DFT results

When an O atom (neighbours Ga at 1.82 Å (which has 4 O), Zn at 1.90 Å (4 O), In at 2.10 Å (4 O); 3.04 Å from the defect) at an O vacancy (charge +1; the missing O was bonded to 1 In and 1 Ga; nearest metals Ga at 1.9 Å, In at 1.9 Å, In at 3.2 Å, Zn at 3.5 Å and Zn at 3.9 Å) in low-density a-InGaZnO<sub>4</sub> (ρ = 4.75 g/cm³) is calculated with LAK on r²SCAN geometries (remark: not checked against measurements; a learned potential made the glass; this form is never the stable one in HSE06), the ¹⁷O isotropic hyperfine coupling constant is -38.7 MHz, the ¹⁷O hyperfine coupling A<sub>xx</sub> (smallest-magnitude principal value) is -25.5 MHz, the ¹⁷O hyperfine principal value (intermediate in magnitude) is -25.7 MHz and the principal value of A(¹⁷O) with the largest magnitude is -64.8 MHz. When an O atom (neighbours Ga at 1.91 Å (which has 5 O), Ga at 2.02 Å (6 O), Ga at 2.33 Å (5 O); H at 0.996 Å; 1.0 Å from the defect) at interstitial H (charge 0; as a hydroxyl; nearest metals Ga at 2.1 Å, Ga at 2.5 Å, Ga at 2.6 Å, Ga at 3.0 Å and Ga at 3.0 Å) in amorphous Ga2O3 is calculated with HSE06 on r²SCAN geometries (remark: not checked against measurements; a learned potential made the glass; it may ionize in a larger cell; this form is never the stable one in HSE06), the ¹⁷O isotropic hyperfine coupling constant is -132 MHz, the ¹⁷O hyperfine coupling A<sub>xx</sub> (smallest-magnitude principal value) is -120 MHz, the ¹⁷O hyperfine principal value (intermediate in magnitude) is -120 MHz and the principal value of A(¹⁷O) with the largest magnitude is -157 MHz. When an O atom (neighbours Ga at 1.92 Å (which has 4 O), Ga at 1.95 Å (4 O), Zn at 2.03 Å (4 O), Zn at 2.10 Å (4 O); 3.13 Å from the defect) at an O vacancy (charge +1; the missing O was bonded to 2 Ga and 1 Zn; nearest metals Ga at 1.8 Å, Zn at 2.0 Å, Ga at 2.7 Å, Ga at 3.5 Å and Ga at 3.6 Å) in amorphous Ga-Zn-O with Ga:Zn = 1:1 is calculated with r2SCAN (remark: not checked against measurements; a learned potential made the glass; this form is never the stable one in HSE06), the ¹⁷O isotropic hyperfine coupling constant is -28.4 MHz, the ¹⁷O hyperfine coupling A<sub>xx</sub> (smallest-magnitude principal value) is -18.9 MHz, the ¹⁷O hyperfine principal value (intermediate in magnitude) is -19.1 MHz and the principal value of A(¹⁷O) with the largest magnitude is -47.3 MHz. We ran LAK on r²SCAN geometries on an O atom (neighbours Ga at 1.86 Å (which has 4 O), In at 2.12 Å (4 O), In at 2.44 Å (6 O), In at 2.49 Å (6 O); 2.95 Å from the defect) at an O vacancy (charge +1; the missing O was bonded to 3 In and 1 Ga; nearest metals Ga at 1.5 Å, In at 1.9 Å, In at 2.3 Å, In at 2.9 Å and Ga at 3.7 Å) in In-Ga-Zn oxide (amorphous, 3:2:1 metal atomic ratio) (remark: not checked against measurements; a learned potential made the glass; this form is never the stable one in HSE06) and found that its ¹⁷O isotropic hyperfine coupling constant is -39.3 MHz, its ¹⁷O hyperfine coupling A<sub>xx</sub> (smallest-magnitude principal value) is -24.8 MHz, its ¹⁷O hyperfine principal value (intermediate in magnitude) is -25.0 MHz and its principal value of A(¹⁷O) with the largest magnitude is -68.2 MHz.